Calculated properties

## Sn₃Zr₅O (P6₃/mcm)
r2SCAN results
ΔHf: -1.14 eV per atom

## SnPdPrH₂ (P6₃/mmc)
r2SCAN results
ΔHf: -0.67 eV per atom

## V₃TiO₄ (Pm-3m), NM calculation
r2SCAN results
ΔHf: -1.87 eV per atom

## La2PbHO (I-4m2)
r2SCAN+rVV10 results
ΔHf: -1.83 eV per atom

## TaBe3 (R-3m), no spin
r2SCAN results
ΔHf: -0.26 eV per atom

## Ag2PbO2 (C2/c)
r2SCAN+rVV10 results
ΔHf: -0.65 eV per atom

## Ni4SiP (Pnma)
r2SCAN results
ΔHf: -0.50 eV per atom

## LaCuCdP2 (P3m1)
r2SCAN results
ΔHf: -0.83 eV per atom

## TlIn2GaSe4 (I222)
r2SCAN results
ΔHf: -0.62 eV per atom

## Tm2AlTe (Cmcm)
r2SCAN results
ΔHf: -1.00 eV per atom

## BiNi₂Te (P-6m2)
PBEsol results
ΔHf: -0.15 eV per atom

## Heusler Au2ZrIn (Fm-3m)
r2SCAN results
ΔHf: -0.53 eV per atom

## Y2Ge (P-62m)
r2SCAN results
ΔHf: -0.79 eV per atom

## SnLi₂SiS₄ (I-42m)
r2SCAN+rVV10 results
ΔHf: -1.02 eV per atom

## Ruddlesden-Popper Ti₂Eu₃O₇
r2SCAN results
ΔHf: -3.40 eV per atom

## Nb₂Zr₃Ge₃ (P6₃/mcm)
r2SCAN results
ΔHf: -0.80 eV per atom